Pt1 Ru1 W2 in I4/mmm; BEEF-vdW; calculated bandgap 0.00 eV
Al4 Ca2 Ge1 Pd3 in P-4m2, yttrium on the calcium site, 1 of 8 replaced; r²SCAN; substitution energy E_sub -0.56 eV
ordered GeS0.5Te0.5 in Pmc2_1, aluminum on the germanium site (next to 1 S), 1 of 16 replaced; HSE06 (remark: doubtful); total spin magnetic moment of the cell 0.500 Bohr magnetons; largest on-site spin moment 0.049 Bohr magnetons
Si3 Ti2 in Fmmm, zirconium on the titanium site (11-fold site), 1 of 12 replaced; LDA (remark: doubtful: it includes the strain energy of another functional's geometry); substitution energy E_sub -0.45 eV
ordered Mg0.25Cd0.75Se0.75Te0.25(11-20) slab in P3m1, 10.9 Å thick layer; r²SCAN; IP 5.74 eV
Cu1 Ir1 Zr1(100) slab in Cmcm, 8.4 Å thick layer; r2SCAN+SOC (remark: doubtful: it includes the strain energy of another functional's geometry); surface energy γ 2.15 J/m^2
Hf1 N2 Sc1(11-20) slab in R-3m, 6.3 Å thick layer; HSE12s; work function 3.11 eV
Hf1 Si1 W1 in Pnma, nickel on the silicon site, 1 of 8 replaced; HSE06; N(E) within ~0.4 eV of E_F 0.257 states/eV per atom
La1 N2 O1 Ta1(010) slab in P2_1/m, 7.8 Å thick layer; r2SCAN+D3(BJ)-ATM; IP 4.43 eV
Fe2 La1 Ni7 Y2 in C2; r²SCAN; total magnetic moment per atom 0.56 μB/atom
SnZnGe2O6 in R3, neutral O vacancy (2-fold site), 40-atom cell, from the pure elements; r2SCAN-L (remark: doubtful: it includes the strain energy of another functional's geometry); defect formation energy 2.60 eV
Al8 Cu1 Ti2 W1 in Amm2; BEEF-vdW; N(E) within ~0.4 eV of E_F 0.444 states/eV per atom
Li1 Na4 O5 Sb1 in Cm; HSE06; formation energy per atom -1.62 eV per atom
Mg2SiO4 (dimagnesium silicate) in Fd-3m, tellurium on the silicon site, 1 of 8 replaced; r²SCAN; a 8.156 angstrom; mean dopant-site bond length (CN = 4) 2.028 angstrom; change in cell volume per atom 3.554 %
Au1 In3 Zr4 in P4/mmm; HSE06; calculated bandgap 0.00 eV
Ni2 P2 Tb1(100) slab in I4/mmm, 7.7 Å thick layer; HSE06 (remark: doubtful); N(E) within ~0.2 eV of E_F 0.266 states/eV per atom